DFT results

At the DFT (LDA) level, Cd3Hg3Be5ZnS12 (space group P31m) shows a me* of 0.14 m0.
At the DFT-PBE level, a (11-20)-oriented CuPt-ordered Ga0.5Al0.5As surface (space group R3m) (8.1 Å thin film) shows an E_surf of 0.63 J m-2.
At the DFT-PBEsol level, Si3GeSn2 (space group P3m1) shows a lattice constant a of 4.136 Å, a unit-cell parameter c of 10.13 Å, a D_calc of 4.361 g/cm^3, a mean nearest-neighbour distance of 2.475 Å and a mean bond length at the Si site for 4-fold coordination of 2.509 Å.
At the DFT-PBEsol level, C54 TiGe2 (space group Fddd) shows a density of electronic states g(E) within roughly 0.2 eV on either side of the Fermi level of 0.372 states/eV per atom.
According to DFT (LDA), a neutral Mg vacancy (site 3 of 3) in Mg5ZnO6 (space group Cmmm) (24-atom cell) has a calculated largest energy gap near the Fermi level of 3.587 eV and a calculated energy separation between the highest filled and lowest empty states of 0.000 eV.
According to PBE+D3(BJ), a 2D form of Bi2Te2S (space group R3m) (2-layer) has a mean nearest-neighbour distance of 2.972 Å, a z_max − z_min of the atomic positions of 17.08 Å and an average spacing between adjacent layers of 9.790 Å.
According to DFT-PBEsol, a neutral Pb-on-Se antisite defect (PbSe) in ordered PbSe0.5Te0.5 (space group P-1) (cell size N_atoms = 32) has an average displacement of first-nearest-neighbor atoms away from the defect site of 0.066 Å and a greatest distance moved by any host atom of 0.149 Å.
According to SevenNet-l3i5 (machine-learned potential), Co2Ir7Ag2Cu (space group Pm) has a polycrystalline shear modulus in the Voigt-Reuss-Hill approximation of 53.36 GPa, an aggregate Young's modulus Y (VRH) of 146.2 GPa and a maximum phonon frequency at Γ (simulation cell) of 299.3 cm^-1.
At the DFT-PBE level, a (11-20)-oriented film of PdAu (~8 Å thick) shows a density of electronic states g(E) within roughly 0.2 eV on either side of the Fermi level of 0.906 states/eV per atom.
At the DFT-PBEsol level, a (010)-oriented TiSiN2O surface (space group Cc) (11.6 Å thin film) shows an E_surf of 1.60 J m-2.
According to rev-vdW-DF2, a 2D form of In2Sb6Se6TeS5 (remark: doubtful) has an ionization potential (IP) of 5.43 eV.
At the DFT (LDA) level, Sr4BiSb (space group I4mm) shows a calculated bandgap of 0.00 eV.
At the DFT-PBEsol level, elpasolite Cs2KCrF6 shows a highest spin moment of any atom of 2.791 μB.
At the DFT (LDA) level, Ga4Al3InSb8 (space group R3m) shows a V/N of 28.7 Å³ per atom.
According to DFT-PBEsol, a Sb atom occupying a Si lattice site (SbSi) (site 2 of 3) in ZrTi3Si3Ge (space group Pm) (with 8.33% antimony and +2.4% equibiaxial strain parallel to (001) in the ordered crystal's frame) has a lattice constant a of 5.215 Å, a b-axis length of 3.731 Å, a unit-cell parameter c of 7.112 Å, an average distance from the dopant site to its 9 nearest neighbors of 2.749 Å and a ΔV_atom/V_atom of 1.124 %.
According to PET-MAD-S 1.6 (machine-learned potential), the (101) surface of θ-Al2Cu (space group I4/mcm) (5.6 Å film) has an E_surf of 1.24 J m-2.
According to PBE+D3(BJ), a 2D form of GeP (space group C2/m) (layer count 1) has a formation energy per atom of 0.08 eV/atom.
According to DFT (r2SCAN), a (10-10)-oriented wurtzite MgSe surface (14.6 Å thin film) has an EA of 3.29 eV.
According to r2SCAN+rVV10, a neutral vacant Pb site (VPb) in SnPbGe2Se4 (space group Pm) (32-atom cell, μi = μi(pure element)) (remark: doubtful: it includes the strain energy of another functional's geometry) has a formation energy E_f of 3.16 eV.
According to DFT-PBE, a neutral vacant Ge site (VGe) (site 1 of 5) in Ge5Si (space group P63mc) (Ge-rich case, periodic cell with 36 atoms) (remark: doubtful) has a formation energy E_f of 2.23 eV.
At the DFT-PBEsol level, the (100) surface of BaCa2As2 (space group Cmc21) (6.9 Å film) shows a calculated bandgap of 0.31 eV.
At the PBE+D3(BJ) level, a (0001)-oriented ilmenite-type ZnSnO3 surface (9.5 Å thin film) (remark: doubtful: it includes the strain energy of another functional's geometry) shows an E_surf of 0.70 J m-2.
At the DFT-PBEsol level, a neutral Te-on-In antisite defect (TeIn) (next to 1 In, 2 Se and 1 Te) in In2Ga2S2TeSe (space group P31m) (24-atom cell, μi = μi(pure element)) (remark: doubtful: it includes the strain energy of another functional's geometry) shows a formation energy E_f of 2.14 eV.
According to DFT-PBE, a (100)-oriented ordered Hf0.5Ti0.5O2 surface (space group P21) (4.9 Å thin film) has an EA of 4.62 eV.